Calculated properties

Ta$_2$VMoC$_2$ (space group P3m1), $\mathrm{W_{V}}$, 1 in 4 by PBEsol => substitutional energy 0.45 eV
Rh$_2$CuAl (space group P4/mmm), $\mathrm{Hg_{Al}}$, 1 in 8 by vdW-DF2 (remark: doubtful: it includes the strain energy of another functional's geometry) => substitutional energy 2.57 eV
VPd$_9$Sn$_2$ (space group P4/mmm), $\mathrm{In_{Sn}}$, 1 in 4 by MACE-MPA-0 (machine-learned potential) => substitutional energy 0.01 eV
YSc$_4$AlN$_6$ (space group Pm), $\mathrm{Hf_{Sc}}$ (site 4 of 4), 1 in 16 by MACE-MPA-0 (machine-learned potential) => substitutional energy -0.71 eV
Ag$_3$In$_4$Sn (space group P3m1), $\mathrm{Pb_{In}}$ (next to 3 Ag and 9 In), 1 in 16 by r2SCAN+rVV10+SOC (remark: doubtful: it includes the strain energy of another functional's geometry) => substitutional energy 0.29 eV
ZnV$_2$O$_4$ (space group I4$_1$/amd), $\mathrm{Li_{V}}$, 1 in 8 by WC (remark: doubtful: it includes the strain energy of another functional's geometry) => substitutional energy -0.38 eV
GaAlAs2 (space group P3m1), Sn substituting for Al (site 3 of 3), 1 in 9 by LDA (remark: doubtful: it includes the strain energy of another functional's geometry) => substitutional energy 1.70 eV
L12 Fe3Ga (space group Pm-3m), Au substituting for Fe, 1 in 24 by HSE06 (remark: doubtful: the cells may differ in a second way, such as a distortion that only some of them made, so their differences needn't come from the stated change) => substitutional energy -0.41 eV
CdHg$_2$S$_2$Se (space group C2), $\mathrm{Br_{Se}}$, 1 in 4 by rVV10 => substitutional energy 0.07 eV
AgCu$_2$AlS$_4$ (space group I$\bar{4}$2m), $\mathrm{Ni_{Al}}$, 1 in 4 by PET-OMat-S (machine-learned potential) => substitutional energy 1.99 eV
Sc5Pd2Au (space group I4/mcm), Hf substituting for Sc (12-fold site), 1 in 20 by HSE06 => substitutional energy 0.59 eV
In2HgTe2 (space group P-1), Pb substituting for In (next to 2 Hg and 4 Te), 1 in 12 by LDA (remark: doubtful: it includes the strain energy of another functional's geometry) => substitutional energy 0.12 eV